B2 PtAl [Pm-3m]
functional: DFT (LDA)
average volume per atom: 14.1 A^3/atom